Q: What does RPBE give for diffusion of the Si vacancy along the coincidence interface of tetragonal MoSi2(110) with Ti-terminated TiN(111) (matched at 4:9 surface cells, rotated by 0.1°, TiN strained by 0.9% and 0.6%) (remark: the same calculation in r2SCAN missed its lab check; an idealized interface)?
A: The segregation energy of the defect from the MoSi$_2$ lattice interior (negative = trapped at the boundary) is -0.90 eV.